First-principles data

optB88-vdW//rev-vdW-DF2 run on surface reaction CH₃CH(CH₃)OH_ads → CH₃C(CH₃)OH_ads + H_ads on single-crystal Mo(110) (remark: the same calculation in rev-vdW-DF2 missed its lab check) finished: activation barrier from the adsorbed reactant = 0.95 eV, energy of the transition state relative to the gas-phase reactant = -0.13 eV
rev-vdW-DF2 run on elementary step CH₃C(CH₂)CH₂* → TMM* + H* on Ru(101̄1) (TMM = trimethylenemethane), tmm: trimethylenemethane (remark: this method missed its lab check) finished: activation barrier from the adsorbed reactant = 0.42 eV